First-principles data

- BeMgZn₂S₄ in P-42m, -1.5% biaxial strain in the (100) plane, other dimensions held: r2SCAN meta-GGA mean distance to the closest neighbouring atom 2.208 Å, shortest S–X distance (X in the first shell) 2.129 Å, distance from S to its farthest first-shell neighbor 2.386 Å
- TeO₂ in Fdd2, -1% uniaxial strain along [010]: GLLB-SC calculated bandgap 5.37 eV [measured: unstrained TeO2 (amorphous): optical gap = 3.44 eV]
- Ta2Au in P4/nmm: EAM (force field) (remark: doubtful: it relaxed to a cell whose proportions differ from the given one's by over 8%; without LO-TO splitting) highest Γ-point phonon frequency 140 cm-1
- Ga3AlSeTeS4 in Cm: DFT (PBEsol) volume per atom 23.3 Å³/atom
- SrZnOTe in P6₃mc: HSE06 hybrid DFT calculated bandgap 2.89 eV
- LiSc₂TaO₆ in R3: DFT (PBEsol) E_form -3.16 eV per atom
- Ga₃NPSb in P3m1: r2SCAN meta-GGA (remark: doubtful) electronic density of states near the Fermi level (within about 0.2 eV) 0.134 states/eV per atom
- CrHfAs₂ in P-3m1, +2% biaxial strain in the (0001) plane: HSE06 hybrid DFT volume per atom 19.1 Å³/atom
- Sr₂Mg₄Pt₂SnPb in Amm2: optB88-vdW electronic density of states near the Fermi level (within about 0.4 eV) 0.578 states/eV per atom
- ZnZrNi₂ in P4/mmm: TPSS electronic density of states near the Fermi level (within about 0.2 eV) 0.744 states/eV per atom, mean carrier speed at the Fermi energy 3.448 10⁵ m/s
- Mg2Sc6O in Fm-3m: HSE06 hybrid DFT (remark: without LO-TO splitting) highest Γ-point phonon frequency 346 cm-1
- Ca₂Ge₂Te₃Se in Pm: r2SCAN meta-GGA E_form -0.94 eV per atom
- Mo₂IrSi₃ in P4/mmm: PET-OMat-S (machine-learned potential) bulk elastic modulus 215 GPa
- Co3Ni in Pm-3m, at 3 GPa: PET-OMat-S (machine-learned potential) volume per atom 10.6 Å³/atom
- In₆GaP₇ in R3m: DFT (PBEsol) E_form -0.22 eV per atom
- Sr2Fe2OSe2F2 in I4/mmm, at 12 GPa: HSE12s largest local magnetic moment (spin contribution) 3.623 μ_B
- YZn2Ga2 in Fmmm: HSE06 hybrid DFT volume per atom 18.3 Å³/atom
- Zr₂Cr₃Ir in R-3m: HSE06 hybrid DFT calculated bandgap 0.00 eV
- SnSi₂Ge₂ in Cm: r2SCAN meta-GGA m_h* (harmonic average over directions) 0.120 m₀, max. Γ phonon freq. (computed cell) 401.0 cm-1, enthalpy of mixing ΔH_mix from the C2/m end members SnSi₄ and SnGe₄ 10.42 meV per atom
- Rb₂CaCl₂I₂ in I4/mmm, at 1.5 GPa: r2SCAN meta-GGA (remark: without LO-TO splitting) highest Γ-point phonon frequency 319 cm-1
- Au₂ZnSnS₃Se in P1: r2SCAN meta-GGA mass density 6.553 g cm⁻³, mean distance to the closest neighbouring atom 2.359 Å, lattice parameter a 5.900 Å, unit-cell parameter b 6.030 Å, c-axis length 6.790 Å, average of the 4 shortest interatomic distances from the Au site 2.680 Å
- Y₆NbO₁₂ in R-3: MACE-MPA-0 (machine-learned potential) polycrystalline shear modulus in the Voigt-Reuss-Hill approximation 63.43 GPa, E_VRH 165.7 GPa, stiffness matrix element C11 226.1 GPa, stiffness matrix element C12 107.3 GPa, stiffness matrix element C13 90.90 GPa, stiffness matrix element C33 252.0 GPa
- BaIrGe in P4/nmm: DFT (PBEsol) lattice parameter a 4.181 Å, c-axis length 9.400 Å, mass density 8.129 g cm⁻³, mean distance to the closest neighbouring atom 2.745 Å, shortest Ge–X distance (X in the first shell) 2.470 Å, distance from Ge to its farthest first-shell neighbor 2.470 Å
- Cd₂Mg₂S₃Se in Pmm2: DFT (PBEsol) ε_s 8.2
- PdPtNi2GeSi in P4mm, -2.4% uniaxial strain along [110], other dimensions held: DFT (PBEsol) min. optical phonon freq. at Γ (imag. as negative) 94.86 cm-1
- Mo2Nb3N5 in P-6m2: PET-OMat-S (machine-learned potential) E_form -0.83 eV per atom
- CsNa₂Bi in Pmmn: DFT-LDA volume per atom 37.6 Å³/atom
- La3GeS2 in P-3m1: DFT (PBEsol) room-temperature resistivity 54.8 micro-ohm cm
- RhIn2 in Fm-3m: BEEF-vdW stiffness matrix element C44 26.63 GPa, Poisson's ratio from the Hill-averaged bulk and shear moduli 0.356, polycrystalline longitudinal elastic wave velocity v_l 3.784 km/s, isotropic aggregate V_S 1.788 km/s, Debye temperature (elastic) 212.8 K
- KBO2 in C2/m: DFT-LDA (remark: doubtful) m_h* (harmonic average over directions) 2.957 m₀
- wurtzite BeS in P63mc, +0.75% biaxial strain in the (11-20) plane: HSE06 hybrid DFT calculated bandgap 4.64 eV [measured: unstrained BeS (F-43m): band gap = 5.5 eV]
- TlPd₅As in P4/mmm: PET-OMat-S (machine-learned potential) min. optical phonon freq. at Γ (imag. as negative) 77.15 cm-1